[VASP (PBEsol)] GeSi:Ga (10% Si, N_Ga = 10^20.15 cm⁻³, T_growth = 600 °C): log10 of the holes per cm³ = 20.15, acceptor level = 0.0107 eV, log10 of the solubility per cm³ = 20.73, supersaturation = -0.368 eV